Computed values

## Ba2 Mn1 O6 Tc1 (space group Pmn2₁, no. 31)
r²SCAN+U results
enthalpy of formation: -2.46 eV atom⁻¹

## Cs3 Fe4 O16 P4 (space group P4̄, no. 81)
r²SCAN results
D_calc: 3.36 g/cm3
energy relative to competing phases: 65 meV/atom
atomisation energy per atom: 5.07 eV atom⁻¹
DOS at EF: 0.47 per eV per atom